Calculations on cubic calcium metatantalate with r2SCAN+rVV10 yield a volumetric mass density of 7.08 g cm⁻³, an energy relative to competing phases of 95 meV atom⁻¹ and a cohesive energy of 7.24 eV atom⁻¹.